First-principles data

When Tm3Co11B4 (phase not stated) is measured, the saturation moment per atom is 0.479 μB (4.2 K, at 4 T). the thulium cobalt boride Tm₃Co₁₁B₄ (P6/mmm) was studied in r2SCAN meta-GGA (remark: 4f moments left out; the magnetic order is undecided), where its net moment equals 0.58 μB per atom.
Within RPBE, Os/Re/Ru(0001) at 400 °C and 100 Pa (remark: counted from water less hydrogen) is found to have an energy of adsorbed O of -0.02 eV.
CsOH (Pnma) was studied in r2SCAN meta-GGA, where its computed band gap equals 4.53 eV.
(NO2)ClO4 (C2/c) was studied in HSE06 hybrid DFT, where its computed band gap equals 3.75 eV.
a crystal of GaP with zinc doping of 10^17.6 per cm³, thermally annealed at 500 °C following 900 °C growth at anion share 0.3 under hydrogen at 10^−2 bar was studied in our DFT code (r²SCAN) (remark: an upper limit), where its log10 of the compensating charge per cm³ equals 12.
Within HSE06 hybrid DFT, the zinc tungsten sulfide ZnW₂S₇ (C2) is found to have a computed least direct gap of 2.19 eV.
Within r2SCAN meta-GGA, the Ni-Cu-Zn compound Ni₂Cu₃Zn (P4mm) is found to have a density of 9.09 g/cm³, an energy above competing phases of 52 meV/atom, a cohesive energy of 3.78 eV/atom and a states at Fermi level of 0.75 per eV per atom.
half-Heusler ThPtSn was studied in r²SCAN+rVV10, where its volume equals 25.9 Å³ per atom.
the Ni-Pt-Ga compound NiPtGa (C2/m) was studied in r2SCAN meta-GGA, where its energy of formation equals -0.48 eV per atom.
The (111) surface of Pd-Tl compound PdTl₂ (Fm-3m) was studied in r²SCAN+rVV10, where its work function equals 3.85 eV.
Within VASP (PBEsol with hybrid band edges), a crystal of GaAs with zinc doping of 10^18.3 per cm³, thermally annealed at 475 °C following 475 °C growth at anion share 0 under hydrogen at 10^−1 bar is found to have a log10 of the holes per cm³ of 18.30, an acceptor level of 0.0223 eV, a log10 of the compensating charge per cm³ of 14.92 and a supersaturation of 0.0874 eV.
Within DFT (PBE), the (210) surface of cubic BaSi₂ is found to have a surface energy of 0.64 J/m².
La₂Be₂SiO₇ (P-42₁m) was studied in r2SCAN meta-GGA, where its net moment equals 0.00 μB per atom.
The (11-20) surface of scandium titanium arsenide ScTi₁₀As₁₂ (P31m) was studied in r2SCAN meta-GGA, where its surface energy equals 1.07 J/m².
Ag2BeCl4 (Fd-3m) was studied in r2SCAN meta-GGA, where its density equals 4.19 g/cm³, its energy above competing phases equals 43 meV/atom and its cohesive energy equals 3.14 eV/atom.
Within r²SCAN+rVV10, LaP2 (P21/c) is found to have an energy of formation of -1.28 eV per atom.